Computed values

TiCoSi (Pnma), +1% uniaxial strain along [100]; LDA (VWN); density of states within about 0.4 eV of the Fermi energy: 0.766 states/eV per atom